## atomic B adsorbed on ferromagnetic Ni(100), B areal density 1.8 nm⁻², minimum-energy site
rev-vdW-DF2 results
remark: this method missed its lab check on pure metals
Ead of B with μ_B = E(BH3) − (3/2) E(H2) (gas-phase molecules, negative if exothermic): -1.78 eV

## InAs(110) surface without adsorbates, reaction P2(g) → P2* (adsorption of a growth species), surface cell area 1.57 nm²
rev-vdW-DF2//r2SCAN+rVV10 results
remark: not checked against measurements
adsorption energy (negative values indicate binding): -0.81 eV

## one CO molecule on free-standing monolayer h-BN with a 13-atom hole (the three rings about one B) whose 9 rim atoms each carry one H
HSE06-D3(BJ) on r2SCAN+rVV10 geometries results
remark: r2SCAN+rVV10 missed its lab check on the few such cases measured
physisorption energy (negative if bound): -0.150 eV

## GaN (000-1) face covered with adsorbed hydrogen, reaction AlCH3(g) → AlCH3* (adsorption of a growth species), fractional H surface coverage 0.75, slab supercell with 1.05 nm² surface area per side
HSE06-D3(BJ)//r2SCAN+rVV10 results
remark: not checked against measurements
adsorption energy (negative values indicate binding): -1.85 eV

## P_ad on the (111) face of Rh, P areal density 1.8 nm⁻², minimum-energy site
r2SCAN+rVV10 on rescaled rev-vdW-DF2 geometries results
remark: the same calculation in rev-vdW-DF2 missed its lab check on pure metals; the slab may have a lower magnetic state
Ead of P with μ_P = E(PH3) − (3/2) E(H2) (gas-phase molecules, negative if exothermic): -2.34 eV

## adsorbate-free c(4×4)β AlAs(001), reaction As2(g) → As2* (adsorption of a growth species), surface cell area 1.28 nm²
r2SCAN+rVV10 results
remark: not checked against measurements; a bond of the slab itself opens; includes a rearrangement of the surface
adsorption energy (negative values indicate binding): -1.13 eV

## atomic H on the Si/Ti-terminated C54-TiSi2(131) surface, Miller indices for a < b < c, hydrogen at 1.4 atoms/nm², most favourable site
RPBE on rescaled rev-vdW-DF2 geometries results
remark: the same calculation in rev-vdW-DF2 missed its lab check on pure metals
adsorption energy of H relative to ½ H2(g) (negative = exothermic): -0.13 eV

## atomic B on the N-terminated ε-TaN(10-11) surface, B areal density 1.2 nm⁻², minimum-energy site
RPBE on rescaled rev-vdW-DF2 geometries results
remark: the same calculation in rev-vdW-DF2 missed its lab check on pure metals
Ead of B with μ_B = E(BH3) − (3/2) E(H2) (gas-phase molecules, negative if exothermic): -0.11 eV

## P(ads) on the Si-terminated (10-12) face of TaSi2, P areal density 1.0 nm⁻², minimum-energy site
BEEF-vdW on rescaled rev-vdW-DF2 geometries results
remark: the same calculation in rev-vdW-DF2 missed its lab check on pure metals
Ead of P with μ_P = E(PH3) − (3/2) E(H2) (gas-phase molecules, negative if exothermic): -1.37 eV

## B(ads) on the Si-terminated (021) face of ZrSi2, axis convention c < a < b, Γ_B = 1.6 nm⁻², preferred site
RPBE on rescaled rev-vdW-DF2 geometries results
remark: the same calculation in rev-vdW-DF2 missed its lab check on pure metals
Ead of B with μ_B = E(BH3) − (3/2) E(H2) (gas-phase molecules, negative if exothermic): -0.52 eV

## Si_ad on the (111) face of Pt, Si areal density 2.1 nm⁻², minimum-energy site
r2SCAN+rVV10 on rescaled rev-vdW-DF2 geometries results
remark: the same calculation in rev-vdW-DF2 missed its lab check on pure metals
Si adsorption energy relative to bulk Si, negative when exothermic: -1.72 eV